Calculated properties

Q: What does HSE06 give for Ag on the Zn site complexed with F on the O site in B4 ZnO (charge +1, spin 1/2, about Cs symmetry, nucleus: O with 3 Zn at 1.94 to 1.99 Å and 1 Ag at 2.05 Å, 2.05 Å from the atom with the most spin, mean of 2 alike)?
A: The p-orbital spin population in the atom's PAW sphere is 0.118 electrons.

Q: What does r2SCAN+rVV10 give for polar orthorhombic (Pca21) Hf0.5Zr0.5O2 with Ca on 3.12% of the cation sites and W on 3.12% of the cation sites (stress-free, one quasi-random Hf15Zr15CaWO64 cell, single domain, axis 1 the long one and 3 along the polarization as counted from fluorite) (remark: not checked against measurements)?
A: The piezoelectric stress constant e33 is -1.60 C/m2, the piezoelectric stress constant e31 is -2.00 C/m2, the piezoelectric stress constant e32 is -1.71 C/m2, the piezoelectric stress constant e15 is -0.29 C/m2 and the piezoelectric stress constant e24 is 0.67 C/m2.

Task: estimate the r2SCAN on HSE06 geometries result for C on the Si site complexed with Hf on the Si site in beta-Si3N4 (charge -3, spin 1/2, about C1 symmetry, nucleus: Hf with 5 N at 2.03 to 2.32 Å, part of the defect, 3.17 Å from the atom with the most spin).
Answer: N↑ − N↓ in the atom's Voronoi cell 0.068 electrons

Q: What does PBEsol give for Au migration by the vacancy mechanism in hcp Co (P63/mmc) (path: the lowest for long-range travel, on Co's site, paired with a vacancy of Co) (remark: a rival form or path lies close; the same calculation in RPBE missed its lab check)?
A: The minimum eigenvalue of ΔP_ij = P_ij(saddle) − ⟨P_ij(ground state)⟩, averaged over orientations, P being the elastic dipole tensor (positive for expansion) is -2.3 eV, the middle principal value of the elastic dipole difference between the transition state and the orientational average of the ground state, positive for expansion is 3.2 eV and the highest principal value of the activation elastic dipole tensor (saddle point minus orientation-averaged ground state, positive for expansion) is 6.7 eV.

Task: estimate the LDA result for a bilayer of GaSe-type Ga2SSe (S-Ga-Ga-Se from the bottom) on GaSe in AbbA CbbC stacking (sites lettered from the bottom, anions in capitals, strained to a common lattice) (remark: not checked against measurements).
Answer: energy vs. the AbbA BaaB stacking -0.67 meV per unit cell, van der Waals gap (distance between facing atomic planes) 3.005 Å, change in electrostatic potential from the bottom vacuum to the top vacuum 196.6 mV, interlayer C-mode frequency (rigid-layer approximation) 15.7 cm⁻¹ and rigid-layer compressional mode frequency 24.4 cm⁻¹

Task: estimate the r2SCAN result for a free-standing 0.84 nm diameter [110] nanowire of tetragonal Ta2Si (I4/mcm, No. 140) (one 30-atom Ta20Si10 unit per period, alternative magnetic configuration with atomic moments totaling 1.12 μB, the largest 0.29 μB) (remark: partly reconstructed from the ideal cut; magnetic here, unlike the bulk, perhaps spuriously).
Answer: total energy per 30-atom cell referenced to the spin configuration whose moments reach 0.19 μB and add up to 0.87 μB 0.004 eV

Task: estimate the RPBE//r2SCAN+rVV10 result for the reaction O-H* + SiH2Cl2 → O-SiH2Cl* + HCl (first ligand exchange) on a-InGaZnO4 (6.9 OH/nm²) (computational cell spanning 1.16 nm^2) (remark: r2SCAN+rVV10 missed its lab check on barriers; a higher saddle may lie on the way; one patch of a glass that a learned potential made).
Answer: E_a (from the adsorbed state) 0.05 eV, ΔE‡ relative to separated reactants 0.32 eV, reverse activation energy relative to the adsorbed products 0.48 eV and overall E_a (max. rise from any state to a later state, incl. desorption) 0.32 eV

Q: What does LAK with a full core hole on r2SCAN geometries give for an O atom (neighbours Ga at 1.95 Å (which has 5 O), In at 2.10 Å (6 O), In at 2.11 Å (6 O); 3.62 Å from the defect) at an O vacancy (charge 0; the missing O was bonded to 2 In and 1 Ga; nearest metals Ga at 1.6 Å, In at 1.9 Å, In at 2.4 Å, Ga at 3.0 Å and Ga at 3.4 Å) in non-crystalline In-Ga oxide of metal composition In:Ga = 1:2 (remark: such values missed their lab check; a learned potential made the glass)?
A: The O K-edge absorption onset shift relative to the same atom without the defect is 0.20 eV and the O K-edge NEXAFS centroid shift referenced to the same atom without the defect is 0.24 eV.

Task: estimate the HSE06 result for vanadium (V, which isn't a vacancy) on Si's site next to interstitial H in 4H-SiC (P63mc) (on the hexagonal site of Si, net spin 2 μB at charge 0 and 1 μB at charge -1, in a metastable form at charge 0) (remark: a lower electronic state was found; other motions may carry the capture; the carrier moves to other atoms on the way, and a lower barrier may exist; one vibration describes it poorly; such barriers missed their lab check, and real ones can be far lower).
Answer: E_b (Marcus), hole capture, q = -1 0.03 eV

Q: What does r2SCAN+rVV10 give for Hf0.5Zr0.5O2 with the tetragonal P42/nmc structure (in-plane lattice fixed to the polar phase's (101) plane at 0% biaxial strain, most stable orientation of this phase, one Hf16Zr16O64 special quasirandom structure)?
A: The mean in-plane stress (tensile positive) is -0.8 GPa.

Q: What does G0W0@ωB97X-D3(BJ)//ωB97X-D3(BJ) give for gaseous Nb(NtBu)(OH)2 (name: (tert-butylimido)dihydroxoniobium) (remark: not checked against measurements)?
A: The binding energy of occupied level 1, counted from the highest, with levels of like energy grouped is 7.2 eV, the binding energy of occupied level 2, counted from the highest, with levels of like energy grouped is 9.1 eV, the binding energy of occupied level 3, counted from the highest, with levels of like energy grouped is 9.4 eV, the binding energy of occupied level 4, counted from the highest, with levels of like energy grouped is 11.5 eV, the binding energy of occupied level 5, counted from the highest, with levels of like energy grouped is 11.8 eV and the binding energy of occupied level 6, counted from the highest, with levels of like energy grouped is 12.1 eV.

Task: estimate the r2SCAN result for monoclinic CoGe (remark: not checked against measurements).
Answer: resistivity–mean free path product ρλ, xx component along a, constant-λ approximation 32.9 ×10⁻¹⁶ Ω m², product of resistivity and mean free path along the b axis, (ρλ)_yy, constant-λ model 6.05 ×10⁻¹⁶ Ω m², resistivity–mean-free-path product ρλ, zz, constant-λ approximation 18.5 ×10⁻¹⁶ Ω m², ρ_xz λ in the constant-mean-free-path approximation 0.560 ×10⁻¹⁶ Ω m² and (ρ₀λ)_avg, average over transport directions, constant mean free path 12.0 ×10⁻¹⁶ Ω m²

Q: What does r2SCAN + one-dimensional multiphonon theory with HSE06 coupling give for N on O's site next to N on O's site in monoclinic HfO2 (P21/c) (on the O site with 3 Hf neighbours at a mean 2.08 Å and the O site with 3 Hf neighbours at a mean 2.08 Å, net spin 2 μB at charge +2 and 1 μB at charge +1) (remark: the spin is unsure; the host also self-traps holes; such values missed their lab check badly, and real capture can be far faster)?
A: The direct NMP hole capture cross section, 300 K, charge state +1 is 7e-19 cm².

Q: What does ωB97X-D3(BJ) give for the reactant complex of the gas-phase abstraction Mo(PhMe)2 + CH3 → Mo(cyclo[C(CH2)CHCHCHCHCH])(PhMe) + CH4 (doublet state)?
A: The entropy relative to the separated reactants at 298 K and 1 bar is -97.4 J/(mol K), the Hirshfeld charge of the first reactant fragment is 0.00 e and the fragment spin population of reactant 1 is 0.02.

Task: estimate the r2SCAN ΔSCF on r2SCAN+rVV10 geometries result for a Mo atom (bonded to 5 Cl, and to 2 Si and 2 Ti of the surface) of intact adsorbed MoCl5 on clean C54 TiSi2(001) surface (coverage 0.64 × 10¹⁴ cm⁻²) (remark: not checked against measurements; the thin slab distorts; the surface is metastable, as it has a lower form; at best metastable, as a reacted form is lower; about the mean of a spin-split line; less sure for a transition metal in a compound).
Answer: vacuum-referenced Mo 3d5/2 binding-energy shift from Mo bonded to 6 C in gas-phase molybdenum hexacarbonyl (using the adsorbate-free surface's work function) -2.89 eV, initial-state part of the Mo 3d5/2 shift (relative to Mo bonded to 6 C in gaseous hexacarbonylmolybdenum, after adding the adsorbate-free surface's work function) 0.21 eV and final-state (screening) part of the Mo 3d5/2 shift (relative to Mo bonded to 6 C in gaseous hexacarbonylmolybdenum, after adding the adsorbate-free surface's work function) -3.10 eV

Task: estimate the r2SCAN+rVV10 result for the surface formed by adsorbing HF on bare rutile GeO2(110) at an areal density of 1.9 nm⁻² (in-plane supercell area: 1.07 nm2) (remark: sensitive to the slab's thickness).
Answer: mean Bader charge per added fluorine atom bonded to 1 Ge -0.74 e and mean F-Ge bond distance for added F coordinated to 1 Ge 1.764 Å

Task: estimate the PBEsol ΔSCF on r2SCAN+rVV10 geometries result for a surface Cu atom (bonded to H and 9 Cu, and to Si of the adsorbate; 0.1 Å above the adsorbate-free surface's top heavy atom) beside the adsorbed product of the step SiH3* → SiH2* + H* (earlier: SiH4 dissociates at its bond to H) on clean Cu(111) surface (coverage 1.14 × 10¹⁴ cm⁻²) (remark: its lab check passed, but had no case like this; the product may have lower forms).
Answer: binding energy of the Cu 2p3/2 photoemission line (zero at the Fermi level, calibrated using one measured line) 933.05 eV and ΔE_B(Cu 2p3/2) relative to the substrate line 0.24 eV

Task: estimate the r2SCAN result for an O atom (bonded to 2 In and 2 Zn; 2.77 Å from the defect) at an O vacancy (charge +2; the missing O was bonded to 1 In and 4 Zn; nearest metals Zn at 2.0 Å, Zn at 2.1 Å, Zn at 2.3 Å, In at 2.4 Å and Zn at 3.0 Å) in non-crystalline In-Zn oxide of metal composition In:Zn = 1:3 (remark: not checked against measurements; a learned potential made the glass; includes a lasting rearrangement of the glass; without the cell's charged background, about 0.2 eV higher per unit of positive charge; with the core hole its sign may differ).
Answer: initial-state O 1s binding energy relative to the average for oxygen in the defect-free film 0.22 eV and initial-state chemical shift of the O 1s XPS binding energy from the same atom's defect-free value -0.24 eV

Q: What does HSE06+D3(BJ)//r2SCAN+rVV10 give for one adsorbed S atom on the bare (110) surface of InP (remark: not checked against measurements; probably depends on the cell's size)?
A: The adsorption energy relative to the free atom (negative = bound) is -3.234 eV.

Task: estimate the PBEsol ΔSCF on HSE06 geometries result for an O atom (bonded to 2 Ge at 1.73 to 1.75 Å with an angle of 129°; 2.7 Å from the defect's centre; 4.0 Å into the amorphous GeO2 from the interface) at an O vacancy (charge 0; 1.5 Å into the amorphous GeO2 from the interface) in a stack of GeO2 film on the Ge(001) substrate (remark: atoms' shifts narrowly missed their lab check; one small model of the interface).
Answer: oxygen 1s binding energy minus its average over the interior of the amorphous GeO2 lacking the defect -0.49 eV, initial-state contribution to the O 1s core-level shift relative to the mean line position inside defect-free amorphous GeO2 -0.19 eV and O 1s CLS, screening part (ref. mean line inside defect-free a-GeO2) -0.30 eV

Q: What does HSE06 give for Ag on the Ti site in rhombohedral Pb2ZrTiO6 (R3m, No. 160) (remark: less sure for a partly filled d or f shell; a charge may not be stable; the host's gap is unsure)?
A: The charge-state transition level (0/-1) referenced to the VBM is 0.42 eV, the charge-state transition level (0/-1) under the CBM is 3.50 eV, the charge-state transition level (-1/-2) referenced to the VBM is 1.08 eV, the charge-state transition level (-1/-2) under the CBM is 2.84 eV, the charge-state transition level (-2/-3) referenced to the VBM is 1.28 eV and the charge-state transition level (-2/-3) under the CBM is 2.63 eV.

Task: estimate the r2SCAN result for the oxygen vacancy with added chlorine near the interface between Si4O5N2 and (001) silicon (0.3 angstroms inside the Si4O5N2 (amorphous) from interface 1) (remark: one site in one model; shallow levels aren't counted; the passivant doesn't stay bonded at the defect; its depth differs with its charge).
Answer: equilibrium trap charge state with E_F at E_v of Si 1 e and thermodynamically stable charge state for E_F at the Si CBM -1 e

Task: estimate the ωB97X-D3(BJ) result for the transition state of the gas-phase ligand exchange MoI4 + SiH3N(CH3)2 → Mo(N(CH3)2)I3 + SiH3I (triplet path).
Answer: forming Si–I bond length 2.51 Å and Mayer bond order of the developing silicon–iodine bond 0.88

Task: estimate the r2SCAN+rVV10//rev-vdW-DF2 result for gaseous Ga2(C7H10F6NO2)2(Me)4 in the saturated vapor over solid Ga2(C7H10F6NO2)2(Me)4 (C7H10F6NO2 has SMILES COCCNCC([O-])(C(F)(F)F)C(F)(F)F) (molecular solid in P21/c, primitive cell of 2 formula units, assumed to pack like the corresponding indium compound) (remark: the same calculation in rev-vdW-DF2 missed its lab check on differences between like compounds; melting and decomposition are ignored; the molecule's bonds changed as the crystal relaxed, so its structure may be wrong; the molecule's bonding changes as it leaves the crystal).
Answer: vapour-phase mole fraction at the temperature where the vapour pressure reaches 1 Torr 1.3e-07